We ran DFT (PBE) on a (010)-oriented surface of In3GaSb4 [Cm, no. 8] (d_slab = 9.2 Å) and found that its theoretical smallest direct gap is 0.726 eV. When a sheet of CdPb3O4 [P4mm, no. 99] (2 ML) is calculated with PBE+D3(BJ), the cleavage energy is 0.4 J/m². We ran DFT (PBE) on YNbO4 [P2/c, no. 13] and found that its lattice constant a is 5.134 Å, its lattice constant b is 5.485 Å, its lattice constant c is 5.341 Å, its density is 5.456 g/cm³, its mean distance to the nearest neighbour is 1.978 Å and its β of the conventional cell is 95.88 °. When YNbO4 (C2/c) is measured, the density is 5.52 g/cm³. We ran vdW-DF-cx on the (11-20) surface of MgS2 [R-3m] (5.9 Å film) and found that its ionization potential is 4.7 eV. We ran DFT-LDA on the (10-10) surface of VMoN2 [P-3m1] (9.6 Å film) and found that its density of states within about 0.2 eV of the Fermi level is 0.505 states/eV per atom. When a (001)-oriented surface of NiWO4 [P2/c, no. 13] (d_slab = 9.8 Å) is calculated with r2SCAN meta-GGA (remark: not the ground state), the largest spin moment on one atom is 1.610 μB. We ran PET-OMat-S (machine-learned potential) on TaW2N3 [P-62m, no. 189] and found that its energy of formation is -0.6 eV per atom. When Ge4S2TeSe [Pm, no. 6] is calculated with optB86b-vdW, the volume is 23 Å³ per atom. We ran DFT (PBE) on ScBi2AlO6 [R3, no. 146] and found that its volume is 13 Å³ per atom. When a sheet of BiSbSeTe2 [R3m] (3 layers) is calculated with DFT-LDA, the theoretical smallest direct gap is 0.319 eV. When a Cu atom occupying a Si lattice site (site 3 of 3) in Pt4GeSi3 [Pm, no. 6] (1 out of 12) is calculated with DFT (PBE), the density of states within about 0.4 eV of the Fermi level is 0.243 states/eV per atom. We ran revPBE on a (100)-oriented surface of FeSnAs [Pmn2_1, no. 31] (d_slab = 7.5 Å) (remark: doubtful) and found that its surface energy is 1.0 J/m². When a neutral Se antisite on the S site in PtPdSe2S2 [P2_1/c, no. 14] (24-atom cell, chemical potentials of the pure elements) is calculated with rev-vdW-DF2, the defect formation energy is 0.2 eV. When a (010)-oriented surface of SnGe2SeTe2 [P3m1, no. 156] (d_slab = 8.5 Å) is calculated with PET-MAD-S 1.6 (machine-learned potential), the surface energy is 0.3 J/m². We ran DFT (PBEsol) on SiGe3O8 [P1] and found that its volume is 19 Å³ per atom. When a neutral Nb vacancy in ferroelectric LiNbO3 [R3c] (40-atom cell) is calculated with DFT (PBEsol), the mean outward shift of the defect site's first shell of neighbours is 0.311 Å and the largest shift of a host atom is 0.638 Å.